Calculated properties

At the RPBE level, Ti diffusion along the (11-24)[1-100] symmetric tilt grain boundary in hcp Ru (remark: the same calculation in r2SCAN missed its lab check) shows an E(substitutional Ti) − E(most stable Ti state there) of 0.00 eV, a relative stability of the Ti_Ru–V_Ru pair (energy above the most stable Ti state there) of 0.64 eV and an interstitial or interstitialcy Ti defect energy, with the most stable Ti state there as zero of 1.03 eV. At the HSE06 hybrid DFT level, interstitial H near the interface of amorphous HfO2 on amorphous In2O3 (3.4 Å into the amorphous HfO2 from interface 1, bonded to 1 O at charge +1, bonded to 2 Hf at charge -1) (remark: one site in one model; its depth differs with its charge) shows a net spin magnetic moment in charge state +1 of 0.00 μB, a shortest bond length of the H atom, to O, charge state +1 of 0.982 Å and an IAO partial charge on H (charge state +1) of 0.37 e. According to optB86b-vdW on r²SCAN geometries, diffusion of interstitial Nb in NiSi (#62) (cell setting with b < a < c) (remark: not checked against measurements) has a ΔE (true interstitial − most stable form, on a host atom's site) of 1.52 eV. According to r2SCAN meta-GGA, an O atom (bonded to 2 In and 1 Ga; 1.89 Å from the defect) at interstitial H (charge -1; as a hydroxyl; nearest metals Zn at 2.4 Å, In at 2.6 Å, Ga at 2.6 Å, In at 2.7 Å and In at 2.9 Å) in amorphous In-Ga-Zn oxide (In:Ga:Zn = 3:1:1) (remark: not checked against measurements; a learned potential made the glass; metals trap two of the electrons, and in HSE06 such forms are almost never as stable as charge +1; includes a lasting rearrangement of the glass; without the cell's charged background, about 0.2 eV higher per unit of positive charge; with the core hole its sign may differ) has an initial-state O 1s core-level binding energy shift relative to the O average in the defect-free film of 0.24 eV and an O 1s binding energy shift in the initial-state approximation, relative to the same atom without the defect of 0.36 eV. At the r2SCAN meta-GGA level, Gd-doped monoclinic ZrO2 (P21/c) with Gd on 12.5% of cation sites and charge-compensating vacancies on 3.12% of O sites (lattice-matched to the polar phase's (001) plane under +2% biaxial strain, own minimum-energy orientation, cation disorder from a single Zr28Gd4O62 SQS) (remark: not checked against measurements) shows a direction-averaged clamped-strain static permittivity of 20.2, a static relative permittivity perpendicular to the film, strain fixed, long and twofold axes in-plane of 22.4, a tr(ε_∞)/3 of 4.70, a lowest principal static κ at fixed strain of 17.6, an intermediate principal value of the clamped static dielectric tensor of 20.6 and an ε_max^S (static, largest principal value) of 22.4. At the DFT (PBEsol) level, the band of the wag of CH2 bonded to two C (mixed with the twist of CH2 bonded to two C; C-C stretch of CH2 bonded to two C; the lower in wavenumber of 2 such; one mode per cell) at the reacting site after the step Ru(chd)(CO)3 → Ru(chd)(CO)2* + CO (chd = 1,3-cyclohexadiene) on α-cristobalite SiO2(101) with 4.9 single silanols per nm² (1.6 nm² cell) (remark: not checked against measurements; the product may have lower forms) shows an infrared intensity per cell for polarization perpendicular to the surface of 0.9 km/mol. According to DD-PBE0 on HSE06 geometries, Zn_Ga-Ti_Ga in β-Ga2O3 (charge +1, spin 1/2, on the Ga site with 4 O at a mean 1.84 Å and the Ga site with 6 O at a mean 2.00 Å, about C1 symmetry, nucleus: Ga with 4 O at 1.81 to 1.91 Å, 1.91 Å from the atom with the most spin) has a nuclear quadrupole coupling constant (NQCC) of gallium-69 of 31.5 MHz and a local spin population from Voronoi analysis of -0.006 electrons. At the r²SCAN+rVV10 level, a C atom (in C2H6Al; bonded to 3 H and Al; C-Al 1.98 Å) of the adsorbed product of the step AlMe3 → AlMe2* + Me* on clean InP(110) slab (coverage 0.68 × 10¹⁴ cm⁻²) (remark: the product may have lower forms) shows a shortest C–H bond of 1.09 Å, a longest C–H bond length of 1.10 Å and a height along the surface normal, measured from the adsorbate-free slab's topmost heavy atom of 1.5 Å.